Computed values

formula; symmetry; case; functional; result
Ta2MoSe4Te2; P3m1; +4.5% biaxial strain in the (0001) plane; HSE06; calculated E_gap 0.00 eV
ordered Hf0.5Ti1.5SiC3; P3m1, trigonal; ε_[11-20] = +1.6%, uniaxial; r2SCAN; directionally averaged hole effective mass (harmonic mean) 2.254 m₀